First-principles data

Ga2Si2O7 [P21/c], Pb substituting for Ga, 1 in 8 / r²SCAN / net spin moment of the cell 1 μB / largest spin moment on one atom 0.186 μB
orthorhombic As2 B1 Ga2 Sb1 [Imm2, No. 44] / GGA-PBEsol / theoretical band gap 0.58 eV